First-principles data

r²SCAN predicts that substitutional W on Si sites at the (113) twin boundary of C54-TiSi₂ (substituting on the most compressed Si site, one solute atom per 0.72 nm², with a the shortest axis and c the longest) (remark: not checked against measurements) has a ΔE_seg from a substitutional site in bulk TiSi₂ (negative = attractive) of -0.35 eV.